Computed values

hexagonal molybdenum monophosphide (MoP) [P-6m2, #187], iron at an interstitial site / RPBE on r2SCAN geometries / local magnetic moment on Fe: 0.42 μ_B
Mo2N [I41/amd], Fe migration by the interstitial mechanism / optB86b-vdW on r2SCAN geometries / Fe magnetic moment at the saddle point: 0 μ_B
tetragonal dititanium nitride (Ti2N) [P4_2/mnm, #136], vacancy-mediated migration of iron, replacing titanium, with a titanium-site vacancy as its partner / r2SCAN / magnetic moment of Fe in the lowest-energy state: 2.47 μ_B / defect-induced volume change upon relaxation, lowest-energy state: -6.6 Å³ / shortest Fe–N interatomic distance in the most stable configuration: 2.00 Å
hexagonal tungsten monocarbide (WC) [P-6m2, #187], tungsten-site iron / optB86b-vdW on r2SCAN geometries / local magnetic moment on Fe: 0 μ_B
cubic Sc-Al compound ScAl [Pm-3m, #221], vacancy-mediated migration of iron, replacing aluminum, with an aluminum-site vacancy as its partner / RPBE on r2SCAN geometries / magnetic moment of Fe in the lowest-energy state: 1.42 μ_B